According to DFT-r2SCAN, the ZrCu₂Ga(110) surface [Fm-3m, cubic] (6.5 Å film) has a surface energy of 1.7 J m⁻². According to DFT-PBEsol, the Ta₈Co(110) surface [I4/mmm, tetragonal] (6.8 Å film) has a surface energy of 2.8 J m⁻². At the DFT-PBEsol level, the (100) surface of TiAlN [I-4m2] (4.2 Å film) shows a surface energy of 1.3 J m⁻². According to SCAN+rVV10, the VCo₅(100) surface [Cmmm, orthorhombic] (8.7 Å film) (remark: doubtful: it includes the strain energy of another functional's geometry) has a surface energy of 2.7 J m⁻². At the HISS level, the TiPd₄Ni₃Ge₄(001) surface [P-42m, tetragonal] (19.2 Å film) (remark: doubtful: it includes the strain energy of another functional's geometry) shows a surface energy of 0.9 J m⁻². According to AM05, the (110) surface of ScCu2Al [Fm-3m] (4.3 Å film) has a surface energy of 1.8 J m⁻². According to DFT-r2SCAN, the Ag₅In₄(010) surface [P-1, triclinic] (9.1 Å film) has a surface energy of 0.7 J m⁻². At the SG4 level, the LaGa₄Al(110) surface [Cmcm, orthorhombic] (8.6 Å film) (remark: doubtful: it includes the strain energy of another functional's geometry) shows a surface energy of 0.9 J m⁻². According to DFT-PBEsol, the B20 PtAl(001) surface [P2₁3, cubic] (4.9 Å film) has a surface energy of 1.6 J m⁻². At the DFT-HSE06 level, the Au₈Ge(110) surface [I4/mmm, tetragonal] (18.5 Å film) (remark: doubtful: it includes the strain energy of another functional's geometry) shows a surface energy of 1.0 J m⁻². According to DFT-r2SCAN, the Ba₂In₃Bi₂(100) surface [C2/m, monoclinic] (11.5 Å film) (remark: doubtful: it includes the strain energy of another functional's geometry) has a surface energy of 0.4 J m⁻². At the MS0 level, the PdAu₃(10-10) surface [P6₃/mmc, hexagonal] (9.8 Å film) (remark: doubtful: it includes the strain energy of another functional's geometry) shows a surface energy of 1.0 J m⁻².